First-principles data

formula, symmetry, method, result
Cs2KOCl, "P4/mmm, no. 123", SevenNet-l3i5 (machine-learned potential), lowest zone-center optical phonon frequency (negative if imaginary) -47.90 cm^-1
CsRbHOBr, "Cm, no. 8", DFT (r2SCAN), lowest zone-center optical phonon frequency (negative if imaginary) 26.94 cm^-1; average electronic part of the relative permittivity 2.445; directionally averaged long-wavelength refractive index 1.564
Cs2SeI4, "I4/mmm, no. 139", DFT (r2SCAN), lowest zone-center optical phonon frequency (negative if imaginary) 15.42 cm^-1; average electronic part of the relative permittivity 3.570; directionally averaged long-wavelength refractive index 1.889
Li3H2F, "Immm, no. 71", DFT (r2SCAN), lowest zone-center optical phonon frequency (negative if imaginary) 280.2 cm^-1; average electronic part of the relative permittivity 2.865; directionally averaged long-wavelength refractive index 1.693